{"formula": "KMgScN2", "sg": "No. 115", "case": "Sb(Mg), substituted fraction x = 1/8", "xc": "r2SCAN", "computed largest Eg near the Fermi energy [eV]": 1.541, "computed energy separation between the highest filled and lowest empty states [eV]": 0.000}